Computed values

SevenNet-0 (machine-learned potential) predicts that the Zr-Ni-Ag compound Zr5Ni2Ag in P-4m2 (remark: without LO-TO splitting) has a highest zone-center phonon frequency of 245 cm⁻¹.

MGGAC gives the Fe-Co-Pt-Rh compound Fe6CoPt2Rh in P4mm a net magnetic moment of 2.13 μB per atom.